Calculated properties

Calculations on a cluster of 6 zinc atoms on hydroxylated monoclinic HfO2(-111) with terminal and bridging OH densities of 2.3 and 2.3 per nm² (unreacted with the surface) with PBEsol (remark: the same calculation in r2SCAN+rVV10 missed its lab check; the flat form may be barely stable, or a saddle; the flat form isn't level) yield an energy of the heaped or upright form relative to the flat-lying form of -0.47 eV.

Calculations on the short-circuited TiN(111)/Pca2_1-Hf0.5Zr0.5O2(001)/TiN(111) heterostructure with each electrode terminated by its Ti plane (8 cation planes thick, ordered alloy, rock-salt TiN strained to fit the film, abrupt single-domain model, polarization counted from cubic fluorite, with Sc in place of all the outermost cations and 1/2 O removed for each outermost cation at its top interface, polarized away from the top interface) with HSE06 band edges on the r2SCAN+rVV10 line-up (remark: this method missed its lab check; the film became distorted at an interface) yield a conduction-band offset from the electrode Fermi level (P away from the interface) of 2.39 eV, a φ_Bn at the interface where P points from the film into the electrode of 0.81 eV, a hole SBH at the interface on the tail side of the polarization vector of 3.35 eV and a hole barrier height for polarization directed toward the interface of 4.93 eV.

Calculations on Al(CH3CH(CH2)CH3)2Cp adsorbed on Al-terminated Ni2Al3(10-11) with optB88-vdW//rev-vdW-DF2 (remark: the same calculation in rev-vdW-DF2 missed its lab check; an adsorbate's ring lies on the surface, and has nearly left its metal) yield a formation energy referenced to the free CpAl(CH3CH(CH2)CH3)2 molecule of -2.16 eV and an E_form (ref. Al(s), CH4(g), H2(g)) of 8.50 eV.

Calculations on a C atom (in C5HF6O2; bonded to 3 F and C; one of 2 alike) of reacted hexafluoroacetylacetone (enol) (split into C5HF6O2 (on Y) and H (on O)) on OH-terminated bixbyite Y2O3(111) with a bridging OH density of 3.1 nm⁻² (coverage 0.52 per nm²) with PBEsol ΔSCF on r2SCAN+rVV10 geometries (remark: not checked against measurements; other products may be lower; less sure, as electrons probably drifted into a level that the hole pulls down) yield a core-level shift of C 1s with respect to the C bonded to 3 F and C in gaseous hexafluoroacetylacetone, averaged over 2 such atoms of -2.06 eV.